Calculated properties

Crystal, Space group, System, Method, Remark, Result
Co-Sn compound Co8Sn, "R-3, #148", -, DFT-r2SCAN, -, shear modulus 74 GPa; Young's modulus 194 GPa
Hf2Nb2Mn6GaAl, R3m, (11-26) surface, DFT-r2SCAN, -, surface energy 2.16 J/m2
MnAlO3(OH), "Pm, #6", (10-1) face, r²SCAN+rVV10, may be polar, surface energy 1.77 J/m2
CuSiO, P-1, -, DFT-r2SCAN, -, formation energy -1.45 eV/atom
Sc-Zn-In compound ScZnIn, "F-43m, #216", -, SCAN, -, volume 20.9 Å³/atom
Ir3Cu5, Cmmm, -, DFT-r2SCAN, -, formation energy 0.17 eV/atom
Co-Ru compound Co2Ru5, "R-3m, #166", -, DFT-r2SCAN, -, formation energy 0.13 eV/atom
lead titanium oxide Pb3TiO4, "Pm, #6", -, r²SCAN+U+rVV10, -, density 8.86 g/cm³; energy above competing phases 75 meV/atom; states at Fermi level 0.10 per eV per atom